DFT results

Calculations on a complex of a hafnium atom occupying an aluminum lattice site and a lanthanum atom occupying an aluminum lattice site (Hf(Al)–La(Al)) in sapphire (alumina) (charge 0, spin 1/2, about C3 symmetry, nucleus: O with 2 Al at 1.83 to 1.84 Å, 1 Hf at 2.11 Å and 1 La at 2.48 Å, 2.11 Å from the atom with the most spin, mean of 3 alike) with DD-PBE0 on HSE06 geometries yield an a_iso(¹⁷O) of -2.16 MHz, an anisotropic part b of the ¹⁷O hyperfine interaction (A∥ = a_iso + 2b) of -3.69 MHz, a quadrupolar coupling constant χ of oxygen-17 of -3.58 MHz and an atomic spin population (Voronoi partitioning) of 0.050 electrons.